DFT results

boron at the Σ9 (221)[1-10] symmetric tilt grain boundary in fcc rhodium (one solute atom per 0.87 nm²) was studied in RPBE (remark: the same calculation in r2SCAN missed its lab check), where its segregation energy at the most stable site, relative to an interstitial site in bulk Rh (negative = favorable segregation) equals -0.91 eV.
Within DFT (PBEsol), H at the Rh/TiN coincidence phase boundary with (111) planes facing each other and N-terminated TiN (one solute atom per 1.00 nm², matched at 16:13 surface cells, rotated by 13.9°, TiN strained by -0.4% and -0.4%) (remark: not checked against measurements; an idealized interface, with no sites tried inside the TiN) is found to have a segregation energy at the most stable site, relative to an interstitial site in bulk Rh (negative = favorable segregation) of -0.02 eV.
Within r²SCAN+rVV10, the Rh(111)/double-layer graphene coincidence interface containing C (most stable interstitial site, one solute atom per 0.81 nm², matched at 13:16 surface cells, rotated by 13.9°, graphene strained by -1.6% and -1.6%) (remark: not checked against measurements; an idealized interface, with no sites tried inside the graphene) is found to have a ΔE_seg from a bulk Rh interstitial site (negative = attractive) of -0.46 eV.
N at the coincidence interface of Rh(111) with N-terminated WC-type TaN(0001) (one solute atom per 1.00 nm², matched at 16:13 surface cells, rotated by 13.9°, TaN strained by 1.5% and 1.5%) was studied in DFT (r2SCAN) (remark: not checked against measurements; an idealized interface, with no sites tried inside the TaN), where its segregation energy at the most stable site, relative to an interstitial site in bulk Rh (negative = favorable segregation) equals -0.29 eV.
Within DFT (r2SCAN), nitrogen segregated at the Rh(111)∥Ti(0001) coincidence interface (one solute atom per 1.00 nm², matched at 16:13 surface cells, rotated by 13.9°, Ti strained by 1.6% and 1.6%) (remark: not checked against measurements; an idealized interface, with no sites tried inside the Ti; a lower, rearranged form isn't counted) is found to have a segregation energy at the most stable site, relative to an interstitial site in bulk Rh (negative = favorable segregation) of -3.76 eV.
Within DFT (r2SCAN), C at the coincidence interface of Rh(111) with Si-terminated 3C-SiC(111) (most stable interstitial site, one solute atom per 0.75 nm², matched at 4:3 surface cells, rotated by 30°, SiC strained by 0.7% and 0.7%) (remark: not checked against measurements; an idealized interface, with no sites tried inside the SiC) is found to have a ΔE_seg from a bulk Rh interstitial site (negative = attractive) of -0.39 eV.